{"formula": "elemental silicon-I", "case": "cobalt at an interstitial site paired with zinc at a substitutional site, charge -1, spin 1, about C3v symmetry, nucleus: Si with 3 Si at 2.34 Å, 1 Zn at 2.43 Å and 1 Co at 2.65 Å, 2.65 Å from the atom with the most spin, mean of 3 alike", "xc": "DFT-HSE06", "remark": "the isotropic part lacks core polarization", "isotropic ²⁹Si hyperfine parameter A_iso [MHz]": -20.3, "²⁹Si anisotropic hyperfine parameter b (with A∥ = a + 2b) [MHz]": -1.05}
{"formula": "beta-carborundum", "case": "beryllium replacing silicon, 3C polytype, charge -1, spin 1/2, about C3v symmetry, nucleus: Si with 4 C at 1.86 to 1.90 Å, 4.87 Å from the atom with the most spin, mean of 3 alike", "xc": "PBEsol on HSE06 geometries", "remark": "the isotropic part lacks core polarization", "isotropic ²⁹Si hyperfine parameter A_iso [MHz]": -5.02, "²⁹Si anisotropic hyperfine parameter b (with A∥ = a + 2b) [MHz]": -1.94}